DFT results

| Compound | Symmetry | System | Functional | Result |
|---|---|---|---|---|
| tetragonal ScAuAg | I4mm, tetragonal | (110) slab, film thickness 5.0 Å | TM | work function 4.00 eV |
| PtSeTe | P-3m1 | sheet, 1 layer | LDA | work function 5.17 eV |
| tetragonal Mg3PtAu2 | P4/mmm, tetragonal | (101) slab, film thickness 6.0 Å | PET-OMAD-S (machine-learned potential) | surface energy 1.23 J/m2 |
| VW3 | Fm-3m | neutral W-on-V antisite, 32-atom cell, W-rich | PBEsol | defect formation energy -0.10 eV |